Simulation summary

## Rh2Sb2Sr (C2/m)
r²SCAN results
modulus of rigidity: 32.7 GPa
modulus of elasticity in tension: 85.7 GPa
transverse contraction ratio: 0.31
density ρ: 7.71 g/cm^3
bulk modulus B: 72.1 GPa
universal elastic anisotropy (AU): 0.88

## hafnium pyrophosphate (P-1)
r²SCAN results
hole mass 9° off the a-axis: 5.1 m_0
hole effective mass mh* at 3° from [001]: 10 m_0
effective mass of holes at 8° to the ac-plane normal: 14 m_0

## CdNa2S4U (P2/m)
r²SCAN results
formation energy per atom: -1.46 eV atom⁻¹

## GaGe3Ir4La2 (P-4m2)
r²SCAN results
reflectance (λ = 450 nm): 44 %
reflectance (λ = 550 nm): 49 %
reflectance (λ = 633 nm): 50 %
reflectance (λ = 650 nm): 50 %

## C12H8O4 (C2/c)
HSE results
calculated smallest direct gap: 3.11 eV
calculated band-gap energy (incl. SOC): 2.98 eV

## Ag2CaGa5 (Immm)
r²SCAN results
formation energy per atom: -0.18 eV atom⁻¹

## LaNiSn2 (Cmcm)
r²SCAN results
reflectance (λ = 450 nm): 45 %
reflectance (λ = 550 nm): 46 %
reflectance (λ = 633 nm): 49 %
reflectance (λ = 650 nm): 49 %

## yavapaiite (potassium iron(III) sulfate)
r2SCAN+U results
bulk modulus B: 38 GPa